| Compound | Case | Functional | Remark | Photon energy of vertical emission on electron capture at charge +4, if radiative [eV] | Vertical photoionization energy for electron emission from charge state +3 [eV] |
|---|---|---|---|---|---|
| monoclinic HfO2 | P_O center, on the O site with 4 Hf neighbours at a mean 2.20 Å, net spin 1 μB at charge +4 and 0 μB at charge +3 | r2SCAN | it has rearranged away from the named sites; one charge is never the lowest (negative U); such energies were too low in their lab check | 2.66 | 4.42 |